Q: What does DFT-r2SCAN give for ScHfSb2 (space group R-3m)?
A: The formation energy is -0.81 eV per atom.

Task: estimate the DFT-r2SCAN result for triclinic Mn12SiP3 (space group P1, No. 1).
Answer: volume 13.2 Å³ per atom

Task: estimate the DFT-r2SCAN result for monoclinic V8CrAl2 (space group C2/m, No. 12).
Answer: states at the Fermi level 0.62 per eV per atom

Q: What does r²SCAN+U shifted to the HSE06 gap give for orthorhombic K2InMoF6 (space group Pmmn, No. 59)?
A: The refractive index at long wavelengths is 1.61, the electronic permittivity is 2.59, the refractive index at 589 nm is 1.66, the birefringence at long wavelengths is 0.056, the birefringence at 589 nm is 0.084 and the Abbe number is 16.